Computed values

1. α-cristobalite SiO2(101) with 4.9 single silanols per nm², band of the O-C stretch of CH3 bonded to O (one mode per cell) at the reacting site after the step O-H* + SiMe3(OMe) → O-SiMe2(OMe)* + CH4, 1.6 nm² cell: DFT (PBEsol) (remark: such values missed their lab check in r2SCAN+rVV10; the product may have lower forms) ω_harm 1050 cm⁻¹